Computed values

rutile SnO2 (P42/mnm), N on O's site next to N on O's site, charge -1, spin 1/2, about Cs symmetry, nucleus: N with 3 Sn at 2.01 to 2.02 Å, part of the defect, 3.32 Å from the atom with the most spin
functional: HSE06
principal ¹⁴N hyperfine value (smallest in size): 0.72 MHz
principal ¹⁴N hyperfine value (middle in size): 0.77 MHz
principal ¹⁴N hyperfine value (largest in size): 8.50 MHz
core-polarization part of the isotropic ¹⁴N hyperfine coupling: -2.56 MHz

Si2N2O (Cmc21), Co on Si's site, charge -1, spin 2, about C1 symmetry, nucleus: N with 2 Si at 1.68 Å and 1 Co at 1.88 Å, 1.88 Å from the atom with the most spin, mean of 2 alike
functional: HSE06
principal ¹⁴N hyperfine value (smallest in size): 5.72 MHz
principal ¹⁴N hyperfine value (middle in size): 8.31 MHz
principal ¹⁴N hyperfine value (largest in size): 10.5 MHz
core-polarization part of the isotropic ¹⁴N hyperfine coupling: -2.11 MHz

α-GaN, point defect Ta_Ga, charge +1, spin 1/2, about Cs symmetry, nucleus: N with 3 Ga at 1.98 Å and 1 Ta at 2.05 Å, 2.05 Å from the atom with the most spin
functional: HSE06
principal ¹⁴N hyperfine value (smallest in size): -0.48 MHz
principal ¹⁴N hyperfine value (middle in size): -5.67 MHz
principal ¹⁴N hyperfine value (largest in size): -5.73 MHz
core-polarization part of the isotropic ¹⁴N hyperfine coupling: -0.40 MHz

w-AlN, Mg_Al-Y_Al pair, charge 0, spin 1/2, about Cs symmetry, nucleus: N with 3 Al at 1.85 to 1.88 Å and 1 Y at 2.14 Å, 3.7 Å from the atom with the most spin, mean of 2 alike
functional: HSE06
principal ¹⁴N hyperfine value (smallest in size): -0.35 MHz
principal ¹⁴N hyperfine value (middle in size): -0.57 MHz
principal ¹⁴N hyperfine value (largest in size): 3.01 MHz
core-polarization part of the isotropic ¹⁴N hyperfine coupling: -1.16 MHz

h-BN (P63/mmc), O on N's site next to O on N's site, at the measured lattice, charge +1, spin 1/2, about Cs symmetry, nucleus: N with 3 B at 1.43 to 1.48 Å, 2.9 Å from the atom with the most spin
functional: HSE06
principal ¹⁴N hyperfine value (smallest in size): 0.95 MHz
principal ¹⁴N hyperfine value (middle in size): 1.06 MHz
principal ¹⁴N hyperfine value (largest in size): 1.68 MHz
core-polarization part of the isotropic ¹⁴N hyperfine coupling: 0.04 MHz

β-Si3N4 (P63/m), point defect Ag_Si, charge -2, spin 1/2, about Cs symmetry, nucleus: N with 2 Si at 1.63 to 1.64 Å and 1 Ag at 2.09 Å, 2.09 Å from the atom with the most spin, mean of 2 alike
functional: HSE06
principal ¹⁴N hyperfine value (smallest in size): 0.98 MHz
principal ¹⁴N hyperfine value (middle in size): 1.41 MHz
principal ¹⁴N hyperfine value (largest in size): 8.22 MHz
core-polarization part of the isotropic ¹⁴N hyperfine coupling: -2.15 MHz

wurtzite ZnO (P63mc), N on O's site next to Na on Zn's site, charge +2, spin 1, about C1 symmetry, nucleus: N with 1 O at 1.25 Å, 2 Zn at 2.08 to 2.10 Å and 1 Na at 2.77 Å, part of the defect and with the most spin
functional: HSE06
principal ¹⁴N hyperfine value (smallest in size): -14.2 MHz
principal ¹⁴N hyperfine value (middle in size): 28.8 MHz
principal ¹⁴N hyperfine value (largest in size): 43.3 MHz
core-polarization part of the isotropic ¹⁴N hyperfine coupling: -32.2 MHz